Computed values

monoclinic HfO2 (P2_1/c, #14), Li_Hf center, total magnetization (μB): 0 for q = -1, 1 for q = -2, metastable minimum for q = -2
functional: HSE06 + one-dimensional multiphonon theory
remark: one charge is never the lowest (negative U); the carrier changes its orbital on the way; one vibration describes it poorly; from an extrapolated curve; such values missed their lab check badly, and real capture can be far faster
direct multiphonon electron capture cross-section at 300 K, charge state -1: 1.2e-18 cm²
direct multiphonon electron capture cross-section at 150 K, charge state -1: 3e-19 cm²
direct multiphonon electron capture cross-section at 450 K, charge state -1: 2.4e-18 cm²
electron trapping coefficient at 300 K via direct multiphonon emission, trap charge state -1 prior to capture: 1.2e-11 cm³/s
E_a of the electron capture cross section around 300 K, defect initially in charge state -1: 0.05 eV